Calculated properties

r2SCAN+rVV10 gives monoclinic Ba2PtIn in Cm an In 5p orbital occupancy per atom of 2.6 and an occupied In 5p band center relative to the Fermi level of -2.06 eV.

r2SCAN predicts that cubic Na6HgF8 in Fm-3m has a Hg 5d orbital occupancy per atom of 9.9, a mean energy of the filled mercury 5d states measured from the valence band edge of -3.99 eV, a F 2p orbital occupancy per atom of 5.8 and a mean energy of the filled fluorine 2p states measured from the valence band edge of -2.01 eV.

r2SCAN gives orthorhombic MgScGaS4 in Imma a Sc 3d orbital occupancy per atom of 1.6, a Ga 4s orbital occupancy per atom of 0.9, a mean energy of the filled gallium 4s states measured from the valence band edge of -7.76 eV, a Ga 4p orbital occupancy per atom of 1.6, a S 3p orbital occupancy per atom of 4.9 and a mean energy of the filled sulfur 3p states measured from the valence band edge of -2.15 eV.

r2SCAN+rVV10 gives tetragonal Cs2PtBr2F4 in I4/mmm a Cs 5p orbital occupancy per atom of 6.0, a mean energy of the filled cesium 5p states measured from the valence band edge of -6.34 eV, a Pt 5d orbital occupancy per atom of 7.7, a mean energy of the filled platinum 5d states measured from the valence band edge of -3.28 eV, a Br 4p orbital occupancy per atom of 5.4 and a mean energy of the filled bromine 4p states measured from the valence band edge of -1.40 eV.

r2SCAN+U+rVV10 gives triclinic CoC8O4F4·4H2O in P-1 a Co 3d orbital occupancy per atom of 7.2, a mean energy of the filled cobalt 3d states measured from the valence band edge of -1.98 eV, a H 1s orbital occupancy per atom of 0.4, a mean energy of the filled hydrogen 1s states measured from the valence band edge of -7.72 eV, a C 2p orbital occupancy per atom of 2.1 and a mean energy of the filled carbon 2p states measured from the valence band edge of -5.71 eV.

r2SCAN gives monoclinic YBiO4 in C2/c an Y 4d orbital occupancy per atom of 1.1, a mean energy of the filled yttrium 4d states measured from the valence band edge of -2.40 eV, a Bi 6s orbital occupancy per atom of 1.0, a mean energy of the filled bismuth 6s states measured from the valence band edge of -8.56 eV, a Bi 6p orbital occupancy per atom of 1.1 and a mean energy of the filled bismuth 6p states measured from the valence band edge of -3.85 eV.

r2SCAN gives monoclinic CaMgAmNbO6 in Pc an O 2p orbital occupancy per atom of 5.0 and a mean energy of the filled oxygen 2p states measured from the valence band edge of -3.79 eV.

r2SCAN+rVV10 predicts that AgSe6Br2 in P-1 has an Ag 4d orbital occupancy per atom of 9.7, an occupied Ag 4d band center relative to the Fermi level of -3.82 eV, a Se 4p orbital occupancy per atom of 4.0, a Br 4p orbital occupancy per atom of 5.5 and an occupied Br 4p band center relative to the Fermi level of -2.22 eV.

r2SCAN predicts that Hf3Ga3Al2 in Cmcm has a Hf 5d orbital occupancy per atom of 3.1, an occupied Hf 5d band center relative to the Fermi level of -2.04 eV, a Ga 4s orbital occupancy per atom of 1.0, an occupied Ga 4s band center relative to the Fermi level of -7.37 eV, a Ga 4p orbital occupancy per atom of 2.4 and an occupied Ga 4p band center relative to the Fermi level of -3.39 eV.

r2SCAN predicts that rhombohedral Sr2Pt6AlB in R-3m has a Pt 5d orbital occupancy per atom of 9.1, an occupied Pt 5d band center relative to the Fermi level of -3.04 eV, an Al 3p orbital occupancy per atom of 2.3, an occupied Al 3p band center relative to the Fermi level of -3.31 eV, a B 2p orbital occupancy per atom of 2.7 and an occupied B 2p band center relative to the Fermi level of -4.93 eV.

r2SCAN+rVV10 predicts that orthorhombic TiSe5 in Cmcm has a Ti 3d orbital occupancy per atom of 2.8, an occupied Ti 3d band center relative to the Fermi level of -3.00 eV, a Se 4p orbital occupancy per atom of 4.2 and an occupied Se 4p band center relative to the Fermi level of -3.87 eV.

r2SCAN gives cubic LiLuPdSi in F-43m a Si 3p orbital occupancy per atom of 3.3 and a mean energy of the filled silicon 3p states measured from the valence band edge of -2.91 eV.